DFT results

We ran RPBE on the (131) Ir5Fe surface (space group Cmmm) and found that its adsorption energy of H by RPBE is -0.48 eV, its adsorption energy of O by RPBE is 0.50 eV and its adsorption energy of H less that of O by RPBE is -0.98 eV.
When antiperovskite Sr3SnO (space group Pm-3m) is calculated with r²SCAN+rVV10, the formation energy is -1.74 eV/atom.